r2SCAN predicts that ScMg [P4/nmm] has a mean Bader atomic volume of scandium of 19.6 Å^3 and a mean Bader atomic volume of magnesium of 25.6 Å^3.

r2SCAN gives DyZn$_{12}$ [I4/mmm, no. 139] an intraband plasma frequency of 5.91 eV, a square root of the mean-square Fermi velocity of 10.9 ×10⁵ m/s, a ρ$_{0λ}$ product of 15.9 ×10⁻¹⁶ Ω m², a lowest Drude plasma frequency of 5.17 eV, a highest plasma frequency ω$_p$ in any direction of 7.18 eV and a resistivity–mean free path product along the best axis of 11.1 ×10⁻¹⁶ Ω m².

r2SCAN gives CoNi$_2$Sb$_6$ [P-31m, no. 162] a Co 3d orbital occupancy per atom of 8.0, a barycentre of the filled part of the Co 3d band referenced to the Fermi energy of -1.69 eV, a Ni 3d orbital occupancy per atom of 8.9, a barycentre of the filled part of the Ni 3d band referenced to the Fermi energy of -2.47 eV, a Sb 5s orbital occupancy per atom of 1.7 and a barycentre of the filled part of the Sb 5s band referenced to the Fermi energy of -9.32 eV.

r2SCAN gives LaPtGe [P-6m2, no. 187] a ΔE$_f$ of -1.18 eV per atom.